DFT results

crystal	symmetry	system	functional	RPBE-calculated fluorine adsorption energy ΔE_F* [eV]
HfTiRu2	P4/mmm	(110) surface, slab: large	RPBE	-1.731
ZrGe	Pnma	(210) surface, slab: large	RPBE	-1.518
Ti8C3N4	#12	slab: large	RPBE	-1.423